At the r2SCAN+rVV10 level, a Si dangling bond (backed by three Si, a centre of the Pb family) near the interface of SiO₂ on (001) silicon (model 2) (1.2 Å into the Si from interface 2, total charge 0, reaction: Si-H + H′2 → Si-H′ + HH′) (remark: one path at one site in one model; the reactants have a lower arrangement; the same calculation in HSE06 missed its lab check) shows an initial-state energy EIS referenced to the isolated neutral passivated dangling bond and H₂(g) of 0.34 eV.